Within r2SCAN+rVV10, AlMe2(OiPr) adsorbed on fluorinated wurtzite ZnO(10-10), with 11.9 F per nm² (undissociated, 0.75 molecules/nm²) (remark: the surface is metastable, as it has a lower form; at best metastable, as a reacted form is lower in r2SCAN+rVV10; a bond of the surface opens) is found to have a min. d(O–Zn), adsorbate O to surface Zn of 2.07 angstrom, a min. d(Al–F), adsorbate Al to surface F of 1.78 angstrom, a largest change in Al-O bond length on adsorption of 0.201 angstrom and a largest change in C-O bond length on adsorption of 0.064 angstrom.